DFT results

| crystal | case | functional | remark | result |
|---|---|---|---|---|
| gas-phase reaction [ZnMeCl]2 → 2 ZnMeCl | - | ωB97M(2)//PBE0-D3(BJ) | not checked against measurements | Δ_dissH(298 K) 62.8 kJ/mol |
| Si(100)-(2×1):Cl with one Cl per dimer atom | etch step (*Si)2(*SiCl)SiCl + HCl(g) → (*Si)(*SiCl)SiCl2 + *SiH (HCl breaking the Si-Si back bond; biaxially strained by +2%), 1.23 nm² cell | transition-state theory on rev-vdW-DF2//r²SCAN+rVV10 | r2SCAN+rVV10 missed its lab check on barriers | log10 of the forward rate per vacant site (s⁻¹) from the gas at a reactant partial pressure of 1 Torr and 25 °C -16.9; log10 of the forward rate per vacant site (s⁻¹) from the gas at a reactant partial pressure of 1 Torr and 250 °C -8.5; log10 of the forward rate per vacant site (s⁻¹) from the gas at a reactant partial pressure of 1 Torr and 600 °C -3.9; log base 10 of the per-second reaction rate constant of the adsorbed species at 25 °C -11.0; log base 10 of the per-second reaction rate constant of the adsorbed species at 250 °C -1.8 |
| unimolecular decomposition of SiFCl₂Br(g) to SiFCl₂(g) and Br(g) | - | B2GP-PLYP-D3(BJ)//ωB97X-D3(BJ) | not checked against measurements | bond dissociation energy D_0 3.98 eV |
| ferroelectric orthorhombic ZrO₂ | Co interstitial (Coᵢ), in the growth that favours it most, with chemical potentials relative to the elements of 0 eV for Co | r²SCAN with HSE06 band edges | a lower state may be missing; not checked against measurements | formation energy (charge +4, Fermi level at VBM) -5.28 eV; formation energy (charge +3, Fermi level at VBM) -4.74 eV; formation energy (charge +2, Fermi level at VBM) -2.80 eV; formation energy (charge +1, Fermi level at VBM) -0.22 eV; formation energy (charge 0, Fermi level at VBM) 3.59 eV; formation energy (charge -1, Fermi level at VBM) 8.26 eV |
| bond scission of adsorbed CH₃CH₂CH₂CH that gives CH₃CH₂CH₂C* and H* on cobalt (0001) | - | optB88-vdW//rev-vdW-DF2 | the same calculation in rev-vdW-DF2 missed its lab check | barrier height from the adsorbed reactant to the transition state 0.13 eV |
| initially bare monoclinic HfO2(-111), after adsorbing 6.9 HF per nm² | 1.31 nm² cell | r²SCAN+rVV10 | a rebuilt layer, which a real surface needn't reach; from a provisional projection | ICOHP_avg,before of retained Hf–O back bonds for surface Hf that ends up bonded to 1 added F -4.36 eV; post-modification mean ICOHP of surviving back bonds to O at surface Hf bonded to 1 added F -4.36 eV |
| Br₂ on fluorinated alpha-Al₂O₃(0001) with 15.3 bridge-bonded F per nm² | coverage 0.73 per nm², intact | rev-vdW-DF2//r²SCAN+rVV10 | not checked against measurements | Ead (negative values indicate attraction to the surface) -0.18 eV |
| amorphous In-Ga-Zn oxide (In:Ga:Zn = 1:4:1) | O atom (bonded to 2 Ga and 2 Zn; 3.78 Å from the defect) at interstitial H (charge -1; as a hydroxyl; nearest metals Ga at 2.6 Å, In at 2.7 Å, In at 2.8 Å, In at 2.9 Å and Zn at 2.9 Å) | r2SCAN meta-GGA | such values missed their lab check; a learned potential made the glass; metals trap two of the electrons, and in HSE06 such forms are almost never as stable as charge +1; includes a lasting rearrangement of the glass | C_Q (e²qQ/h) of ¹⁷O -2.39 MHz; asymmetry ηQ of the quadrupole coupling tensor 0.12 |
| α-cristobalite SiO2(101) with 4.9 single silanols per nm² | etch step (*O)3Si(SH) + HF(g) → (*O)3SiF + H2S(g) (HF replacing SH), 1.63 nm² cell | r²SCAN+rVV10 | - | Si-F distance at the transition state (a bond that the reaction forms) 1.94 Å; S-H distance at the transition state (a bond that the reaction forms) 1.50 Å; scissile F–H bond length in the transition structure 1.30 Å; scissile Si–S bond length in the transition structure 2.31 Å; lower limit of the transition-state imaginary vibrational frequency 685 cm^-1 |
| aqueous cleavage of the Si-O bond of Si(OH)3-OH by HF2⁻ with NH4⁺ | 3 further explicit waters, etchant at 1 mol/L, its parts already together, associative path | ωB97M-V/SMD//B3LYP-D4 | this method missed its lab check | activation free energy at 25 °C (largest rise from the reactants or any earlier minimum) 48.4 kJ/mol; log₁₀(k_TST/s⁻¹) per bond (25 °C, [preassociated etchant] = 1 M) 4.3 |
| bond scission of adsorbed CH₃N that gives CH₂N* and H* on molybdenum (321) | - | rev-vdW-DF2 | this method missed its lab check | barrier height from the adsorbed reactant to the transition state 0.46 eV |
| substrate-free film of 6 cation layers cut parallel to (10-10) from a wurtzite-type GaN crystal (P63mc) | at +2% biaxial strain, bare | r²SCAN+rVV10 | not checked against measurements | mean QTAIM charge of the cations in cation plane 1 from the surface (top and bottom averaged) 1.59 e; mean QTAIM charge of the cations in cation plane 2 from the surface (top and bottom averaged) 1.62 e; mean QTAIM charge of the cations in cation plane 3 from the surface (top and bottom averaged) 1.61 e |